When bis(cyclopentadienyl)ruthenium adsorbed on α-cristobalite SiO2(101) with 4.9 NH2 per nm² (1.63 nm² cell, gas at 10 Pa) is calculated with transition-state theory on ωB97M-V//r²SCAN+rVV10 (remark: not checked against measurements; the slab has a lower form; the surface is metastable, as it has a lower form), the log10 of the equilibrium fractional coverage by the intact molecule, ignoring reactions (250 °C) is -5.1. When trichloro(cyclopentadienyl)hafnium adsorbed on a full inhibitor layer of acetic acid (bound by AcOH + OH* → C2H3O2* + H2O; 6.7 per nm²) on amorphous HfO2 with 6.7 OH per 100 Å² of surface (cell footprint 1.19 nm², gas pressure set to 10 Pa) is calculated with transition-state theory on ωB97M-V//r²SCAN+rVV10 (remark: not checked against measurements; one patch of a glass that a learned potential made; with estimated vibrations), the log10 of the equilibrium fractional coverage by the intact molecule, ignoring reactions (250 °C) is -4.3.